* wurtzite AlN, titanium–yttrium defect pair (Ti$_{\mathrm{Al}}$–Y$_{\mathrm{Al}}$), charge 0, spin 1/2, about Cs symmetry, nucleus: Ti with 4 N at 1.96 to 2.05 Å, part of the defect and with the most spin: HSE06 (remark: transition-metal guests' couplings missed their lab check; the orbital term is left out, and may be large) dipolar hyperfine constant T for ⁴⁷Ti (A∥ = a$_{iso}$ + 2T) 13.0 MHz